With MACE-MPA-0 (machine-learned potential), we obtain for KNb₂O₆Sc (P4/mmm) a volume per atom of 13 Å³ per atom.
Calculations on Cl₆Cs₂PbSr (P4/mmm) (lattice fixed to that of Cs₂BaPbCl₆) with GGA-PBE yield a theoretical smallest valence-to-conduction band gap at the same k-point of 2.963 eV.
Calculations on OPb (Cmce) with HSE06@PBE yield a theoretical Eg of 2.6 eV. Measurements on OPb (phase not stated) find a band gap of 2.0 eV.
Calculations on Mg₄O₉V₂ (P-3c1) with PET-MAD-S 1.6 (machine-learned potential) yield a bulk elastic modulus of 161 GPa.
With GFN1-xTB (tight binding), we obtain for Mo₃ReS₈ (P-6m2) (remark: doubtful: it relaxed to a cell whose proportions differ from the given one's by over 8%) a DOS within ~0.4 eV of EF of 0.209 states/eV per atom.
Calculations on ordered Hg₀.₅Zn₀.₅S (P3m1) (-0.8% strain applied along the [0001] axis) with GGA-PBE yield a volume per atom of 23 Å³ per atom.
Calculations on Al₂As₃In₄P₃ (Pmm2) (-3% (001) biaxial strain, out-of-plane dimension fixed) with HSE06@PBE yield a theoretical smallest valence-to-conduction band gap at the same k-point of 1.701 eV.
With GGA-PBEsol, we obtain for ordered Ge₀.₅Si₀.₅O₂ (Cmmm) a directional harmonic mean hole mass ⟨1/mh*⟩⁻¹ of 1.276 m_0.